When a 4-layer stack of GaSe in AbbA BccB AbbA BaaB stacking (sites lettered from the bottom, anions in capitals) is calculated with DFT-LDA (remark: not checked against measurements), the lattice constant (fixed at the monolayer value) is 3.706 Å, the dipole potential step (upper vacuum relative to lower vacuum) is -0.8 mV and the 2D electric polarization along the upward surface normal is -0.007 pC/m.
We ran DFT-LDA on a bilayer of GaSe-type Ga2SSe (S-Ga-Ga-Se from the bottom) on GaS sliding from AbbA BccB to AbbA CaaC stacking (sites lettered from the bottom, anions in capitals, strained to a common lattice) (remark: not checked against measurements) and found that its a is 3.574 Å, its change in the vacuum-to-vacuum electric potential difference, top minus bottom is 41.0 mV, its switchable out-of-plane polarization P_2D (half the absolute change in dipole per area) is 0.181 pC/m, its sliding barrier (out of AbbA BccB stacking) is 14.58 meV per unit cell, its sliding barrier per area (out of AbbA BccB stacking) is 1.317 meV/Å² and its sliding barrier (out of AbbA CaaC stacking) is 14.24 meV per unit cell.
When monolayer Ga2SeTe2 in the α-In2Se3 structure with atomic sequence Te–Ga–Se–Ga–Te from bottom to top (relaxed from a polar start, fourfold metal below and sixfold above) is calculated with r2SCAN+rVV10 (remark: the polar form has no barrier to reversal; another form is lower than the polar one), the a is 4.029 Å.
When a bilayer of H-MoSeTe (Se-Mo-Te from the bottom) sliding from AbA BcB to AbA CaC stacking (sites lettered from the bottom, anions in capitals) is calculated with optB86b-vdW (remark: not checked against measurements), the lattice constant (fixed at the monolayer value) is 3.405 Å, the change in the vacuum-to-vacuum electric potential difference, top minus bottom is 110.5 mV and the switchable out-of-plane polarization P_2D (half the absolute change in dipole per area) is 0.489 pC/m.
When a bilayer of BiTeBr (Te-Bi-Br from the bottom) sliding from AbC AcB to AbC BaC stacking (sites lettered from the bottom, anions in capitals) is calculated with optB86b-vdW (remark: not checked against measurements), the lattice constant (fixed at the monolayer value) is 4.265 Å, the change in the vacuum-to-vacuum electric potential difference, top minus bottom is -16.3 mV and the switchable out-of-plane polarization P_2D (half the absolute change in dipole per area) is 0.072 pC/m.
When 6-layer WS2 in AbA CaC BcB CaC AbA BcB stacking (sites lettered from the bottom, anions in capitals) is calculated with r2SCAN+rVV10, the lattice constant (fixed at the monolayer value) is 3.173 Å, the dipole potential step (upper vacuum relative to lower vacuum) is -55.2 mV and the 2D electric polarization along the upward surface normal is -0.489 pC/m.
We ran optB86b-vdW on 6L WSe2 with AbA-BcB-CaC-AbA-BcB-AbA stacking (sites lettered from the bottom, anions in capitals) (remark: not checked against measurements) and found that its lattice constant (fixed at the monolayer value) is 3.297 Å, its dipole potential step (upper vacuum relative to lower vacuum) is -151.7 mV and its 2D electric polarization along the upward surface normal is -1.343 pC/m.
When a bilayer of GaSe-type GaInS2 (S-In-Ga-S from the bottom) on ZrS2 sliding from AbC AccA to AbC BaaB stacking (sites lettered from the bottom, anions in capitals, strained to a common lattice) is calculated with r2SCAN+rVV10 (remark: not checked against measurements), the a is 3.693 Å, the ZrS2 layer biaxial strain is 0.45 %, the biaxial strain of the GaSe-type GaInS2 (S-In-Ga-S from the bottom) layer is -0.44 %, the magnitude of the electrostatic potential step across a lone GaSe-type GaInS2 layer on this lattice is 0.424 V, the change in the vacuum-to-vacuum electric potential difference, top minus bottom is -23.0 mV and the switchable out-of-plane polarization P_2D (half the absolute change in dipole per area) is 0.102 pC/m.
When a bilayer of BiTeCl (Te-Bi-Cl from the bottom) sliding from AbC AbC to AbC BcA stacking (sites lettered from the bottom, anions in capitals) is calculated with r2SCAN+rVV10, the lattice constant (fixed at the monolayer value) is 4.247 Å.